At the RPBE ΔSCF on r2SCAN+rVV10 geometries level, a surface Rh atom (bonded to H and 9 Rh, and to Al of the adsorbate; 0.1 Å above the adsorbate-free surface's top heavy atom) beside reacted AlHMe2 (split into C2H6Al (on Rh) and H (on Rh)) on bare Rh(111) (coverage 1.01 per nm²) (remark: its lab check passed, but had no case like this; other products may be lower) shows a core-level Rh 3d5/2 binding energy (from the Fermi level, calibrated to one measured line) of 306.89 eV and a core-level Rh 3d5/2 binding-energy shift (relative to the substrate's own line) of -0.33 eV.